Calculated properties

Calculations on Al2La (space group Fd-3m) with RPBE + defect scattering theory (remark: not checked against measurements; this defect holds the excess only above a site fraction of about 3e-05 at 400 °C) yield a residual resistivity increase per atomic percent of excess Al in the dilute limit, with Al antisites displaced off-centre from the La site accommodating the off-stoichiometry of 38.1 μΩ-cm.